Calculated properties

Crystal	Space group	Method	Bulk modulus K [GPa]
Ni3FeAl4	P4/mmm	r2SCAN	181
RbCsMgBrCl3	I4mm	PBEsol	19
Ga$_5$Al$_3$TeSe$_7$	P3m1	HSE06+D3(BJ)	36
HfAuAl	F$\bar{4}$3m	LDA	144
ScInN$_2$	C2/m	PBEsol	194
FeRhPt$_4$	Amm2	PBEsol	262
Ir$_4$Ni	Immm	HSE06	362
Rb$_2$ZrF$_6$	Fm$\bar{3}$m	PET-MAD-S 1.6 (machine-learned potential)	17
In2Ga4Sb5P	Cm	PBEsol	51
Pb2SiGe2	Cm	r2SCAN	48
TiPdPb	F$\bar{4}$3m	PBEsol	121
Sr$_2$TlInCl$_2$Br$_4$	Pm	PET-OMAD-S (machine-learned potential)	15
ZnLaYAl	F-43m	PET-MAD-S 1.6 (machine-learned potential)	55
LaScS$_2$	R$\bar{3}$m	SevenNet-l3i5 (machine-learned potential)	97
PtAu$_2$Zn	I$\bar{4}$m2	PBEsol	187
Lu$_4$O	Pm$\bar{3}$m	PET-OMAD-S (machine-learned potential)	73